Computed values

monoclinic C1 Fe1 Li2 Na1 O7 P1 (P21, #4)
functional: r²SCAN+U
calculated band gap: 3.50 eV

hexagonal Al1 As1 H1 Na1 (P63mc, #186)
functional: HSE06
calculated band gap: 2.79 eV

tetragonal Cl1 Fe1 O4 Se1 (P4/nmm, #129)
functional: HSE06
calculated band gap: 3.41 eV

rhombohedral Ag1 Cu1 Rh2 Sc4 (R-3m, #166)
functional: r2SCAN
calculated band gap: 0.00 eV